First-principles data

At the r²SCAN level, the (110) surface of ZrTaSb (I4/mmm) (ending in ZrSb over Ta) shows a WF of 3.89 eV.

At the r2SCAN+rVV10 level, the (201) surface of La4AsP3 (Cmmm) (ending in La4AsP3 over La4AsP3) shows a WF of 3.81 eV.

At the r²SCAN level, the (101) facet of YSc (Pmma) (terminated by Y over Y) shows a WF of 3.05 eV.

At the r²SCAN level, the (112) facet of La2PdGa7 (P4mm) (terminated by 2 Ga over La2Ga4) shows a WF of 4.06 eV.